First-principles data

Task: estimate the r²SCAN+rVV10 with HSE06 band edges result for rhombohedral MgB9N(0001) with a TiO2(101) [P42/mnm] overlayer.
Answer: valence offset (film less substrate) -1.75 eV and conduction offset (film less substrate) -0.734 eV